DFT results

With r2SCAN+rVV10, we obtain for a Nb dopant on a W site ($\mathrm{Nb_{W}}$) (next to 6 Te) in ordered WS$_{0.5}$Te$_{1.5}$ (P$\bar{3}$m1) (25% Nb doping) an a-axis length of 3.460 angstrom, a cell length c of 27.65 angstrom, an average nearest-neighbor distance at the 6-coordinate dopant site of 2.775 angstrom and a per-atom volume change ΔV/V$_0$ of 1.242 %.
With HSE, we obtain for S substituting for O (site 1 of 3) in WO3 (Pbcm) (1 in 24) an a-axis length of 3.868 angstrom, a b-axis length of 7.630 angstrom, a cell length c of 7.619 angstrom, an average nearest-neighbor distance at the 2-coordinate dopant site of 2.332 angstrom and a per-atom volume change ΔV/V$_0$ of 1.252 %.
With GGA-PBEsol, we obtain for a Pd dopant on a Ni site ($\mathrm{Pd_{Ni}}$) in CoFeNiO$_4$ (cobalt iron nickel oxide) (Imma) (1 out of 4) (remark: doubtful) an a-axis length of 5.716 angstrom, a b-axis length of 5.736 angstrom, a cell length c of 8.231 angstrom, an average nearest-neighbor distance at the 6-coordinate dopant site of 2.073 angstrom and a per-atom volume change ΔV/V$_0$ of 2.427 %.
Calculations on a Se dopant on a S site ($\mathrm{Se_{S}}$) in Cu$_2$ZnSiS$_2$Te$_2$ (C2) (1 out of 8) with r²SCAN yield an a-axis length of 12.44 angstrom, a b-axis length of 5.626 angstrom, a cell length c of 5.598 angstrom, an average nearest-neighbor distance at the 4-coordinate dopant site of 2.407 angstrom and a per-atom volume change ΔV/V$_0$ of 1.058 %.
With r²SCAN, we obtain for a Cl dopant on a F site ($\mathrm{Cl_{F}}$) in InCdGaF$_6$ (indium cadmium gallium fluoride) (P312) (1 out of 18) an a-axis length of 5.606 angstrom, a cell length c of 5.778 angstrom, a mean separation between the doped site and its nearest neighbour (NN) of 2.407 angstrom and a per-atom volume change ΔV/V$_0$ of 3.163 %.
Calculations on rock-salt SnTe (Fm-3m) with r²SCAN yield an a-axis length of 6.374 angstrom. In experiments on SnTe (Fm-3m), a = 6.313 Å (fcc, 298 K).
Calculations on TaVMoC$_2$ (tantalum vanadium molybdenum carbide) (R3m) with r²SCAN yield an a-axis length of 3.042 angstrom, a cell length c of 21.41 angstrom, a crystal density of 10.21 g cm⁻³, a mean nearest-neighbour distance of 2.113 angstrom and a shortest interatomic distance of 2.090 angstrom.
Calculations on a Mo dopant on an Y site ($\mathrm{Mo_{Y}}$) in alpha-yttrium dicarbide (1 out of 16) with r²SCAN yield an a-axis length of 3.644 angstrom, a cell length c of 6.161 angstrom, an average nearest-neighbor distance at the 10-coordinate dopant site of 2.476 angstrom and a per-atom volume change ΔV/V$_0$ of -2.102 %.